We ran DFT (r2SCAN) on cubic Ti3V3C (Fd-3m) and found that its Ti–C nearest-neighbor distance is 2.16 Å and its minimum V–V interatomic distance is 2.49 Å.
We ran DFT (r2SCAN) on BaCuP (P213) and found that its Cu–P nearest-neighbor distance is 2.36 Å and its Ba–P nearest-neighbor distance is 3.15 Å.
When rhombohedral Sc4MgAgGa2 (R-3m) is calculated with DFT (r2SCAN), the Sc–Ag nearest-neighbor distance is 2.85 Å, the Sc–Ga nearest-neighbor distance is 2.88 Å and the Sc–Mg nearest-neighbor distance is 2.99 Å.
We ran DFT (r2SCAN) on DyNi2B2 (C2/c) and found that its minimum B–B interatomic distance is 1.76 Å, its Ni–B nearest-neighbor distance is 2.01 Å and its Dy–B nearest-neighbor distance is 2.69 Å.
We ran DFT (r2SCAN) on tetragonal Mg4RhCu (I422) and found that its Mg–Cu nearest-neighbor distance is 2.69 Å and its Mg–Rh nearest-neighbor distance is 2.69 Å.
When cubic MgZrNiIr (F-43m) is calculated with DFT (r2SCAN), the Mg–Ir nearest-neighbor distance is 2.74 Å and the Zr–Ni nearest-neighbor distance is 2.74 Å.
When monoclinic NaAsSe3 (P2_1) is calculated with r2SCAN+rVV10, the minimum Se–Se interatomic distance is 2.36 Å, the As–Se nearest-neighbor distance is 2.44 Å and the Na–Se nearest-neighbor distance is 2.84 Å.
We ran DFT (r2SCAN) on hexagonal FrPb(CO3)F (P-6m2) and found that its C–O nearest-neighbor distance is 1.29 Å, its Pb–F nearest-neighbor distance is 2.53 Å and its Fr–O nearest-neighbor distance is 3.14 Å.